{"formula": "Sc6Ta3C6S2Br", "sg": "P-3m1", "xc": "a calculation of the electrons' pair interaction (RPA screening on LDA's bands, with Morel-Anderson retardation)", "Coulomb pseudopotential μ* for a phonon energy of 25 meV": 0.09}
{"formula": "cubic Na3SrNb4O12", "sg": "Im-3", "xc": "a calculation of the electrons' pair interaction (RPA screening on LDA's bands, with Morel-Anderson retardation)", "Coulomb pseudopotential μ* for a phonon energy of 25 meV": 0.11}